First-principles data

formula & space group & system & method & remark & work function Φ [eV] \\
\hline
HfTaSi & - & (100) film, about 11 Å thick (on the ordered crystal's own axes), with Nb for the outermost Ta & HSE06 hybrid DFT & - & 4.07 \\
NiMg(10-10) surface & #194 & film 12.9 angstroms in thickness & DFT-LDA & - & 4.13 \\
Sn2Cu(111) surface & #225 & film 18.5 angstroms in thickness & r²SCAN+SOC & - & 4.32 \\
AlGaIr2Ca2(001) surface & #15 & film 6.2 angstroms in thickness & SG4 & - & 3.57 \\
Mo2STe3 & - & Bi substitutional on Te (site 2 of 3) in a sheet, 1/18 substitution & r2SCAN meta-GGA & doubtful & 5.27 \\
CrMoWC3(11-20) surface & #156 & film 7.1 angstroms in thickness & HSE06 hybrid DFT & - & 4.37 \\
AlV8(110) surface & #139 & film 18.9 angstroms in thickness & GGA-PBEsol & - & 4.86 \\
half-Heusler PtDySb(110) surface & - & film 4.6 angstroms in thickness & WC & doubtful: the cells may be in different spin or electronic states, so their differences needn't come from the stated change & 3.19 \\
TiPd2In & Fm-3m & (110) surface, 4.5 Å film & GGA-PBEsol & - & 4.35 \\
Co6Ru(10-11) surface & #148 & film 12.4 angstroms in thickness & r²SCAN+rVV10 & - & 4.54 \\
Ti6C5(110) surface & #12 & film 4.4 angstroms in thickness & HSE06 hybrid DFT & - & 2.58 \\
W5V4Nb(110) surface & #123 & film 4.4 angstroms in thickness & r2SCAN meta-GGA & - & 4.67 \\
Sc6GeS5(010) surface & #12 & film 16.5 angstroms in thickness & r²SCAN+SOC & - & 2.87 \\
Bi2LaSb2(001) surface & #63 & film 9.5 angstroms in thickness & r2SCAN meta-GGA & - & 3.95 \\
PdV & - & (001)-oriented film, roughly 12 Å in thickness, outermost Pd sites occupied by Ni & HSE03 & - & 5.03 \\
tricopper silicide(0001) surface & #194 & film 8.1 angstroms in thickness & PBEsol+D3(BJ)-ATM & doubtful & 4.88 \\